Computed values

crystal & space group & case & theory & remark & ionization potential [eV] & expt. \\
\hline
(110)-oriented zincblende indium mononitride surface & - & 5.3 Å film & DFT (LDA) & - & 5.38 & - \\
palladium(II) selenite & - & V(O)^{0} (3-fold site) in a sheet, 20-atom cell & DFT-PBE & doubtful & 5.66 & - \\
monoclinic ScVAs2Br2 & Pm & atomically thin sheet, 1 layer & rev-vdW-DF2 & doubtful & 5.33 & - \\
(111)-oriented diamond cubic elemental tin surface & - & 7.5 Å film, hydrogen-capped & DFT-PBEsol & - & 4.67 & - \\
monoclinic MoW2S6 & Cm & atomically thin sheet, 1 layer & PBE+D3(BJ) & - & 5.73 & - \\
InGaAlAs3 & - & slab model of the (10-10) surface, about 7 Å thick (on the ordered crystal's own axes), with Sb for the outermost As & DFT-PBEsol & - & 4.06 & - \\
V2MoO8 & Cm & sheet, 2 layers & B3LYP & doubtful & 9.68 & - \\
2H-tungsten(IV) telluride & P63/mmc & atomically thin sheet, 2 layers & PBE+rVV10L & - & 4.69 & - \\
(110)-oriented chalcopyrite silver selenogallate surface & - & 6.4 Å film & DFT-PBE & - & 5.73 & - \\
(110)-oriented cubic KRbAu2 surface & Fm-3m & 8.7 Å film & r2SCAN+rVV10 & - & 3.81 & - \\
2H-CuGaO2 & P63/mmc & (10-10) surface, 7.6 Å film & B3LYP+D4 & - & 5.79 & - \\
(11-20)-oriented rhombohedral In2Ga2AlAs5 surface & R3m & 4.1 Å film & AM05 & - & 5.15 & - \\
(110)-oriented tetragonal hafnium zirconate surface & I41/a & 7.1 Å film & PBE0@PBE & - & 7.39 & - \\
W2S3Se & Cm & sheet, 3 layers & DFT (LDA) & doubtful & 4.74 & - \\
4H-stannic sulfide & - & atomically thin sheet, 4 layers & DFT (LDA) & doubtful & 6.66 & SnS2 (P-3m1): ionisation energy 6.54 eV \\
Rb2S & - & (111) film, about 9 Å thick & DFT-r2SCAN & - & 2.98 & - \\
beta-indium(II) selenide & - & atomically thin sheet, 2 layers & PBE+D3 & - & 5.65 & - \\
Ga2AsP & Cm & (010) surface, 17.6 Å film & DFT-PBE & - & 4.97 & - \\
Sb2Se2Te & - & atomically thin sheet & DFT-PBEsol & - & 5.45 & - \\
(001)-oriented beta-InGaO3 surface & - & 5.9 Å film & DFT-r2SCAN & - & 6.87 & - \\
(110)-oriented cubic NaAgO surface & F-43m & 6.0 Å film & HSEsol & - & 4.54 & - \\
(11-20)-oriented trigonal Hg2Zn2S3Se surface & P3m1 & 6.1 Å film & DFT-PBE & - & 5.93 & - \\
trigonal MoSSe & P-3m1 & atomically thin sheet, 5 layers & PBE0@PBE & doubtful & 5.27 & - \\
(10-10)-oriented 6H-zinc monosulfide surface & - & 7.8 Å film & r2SCAN+D3(BJ)-ATM & - & 5.35 & ZnS (phase not stated): ionisation energy 7.5 eV (photothreshold) \\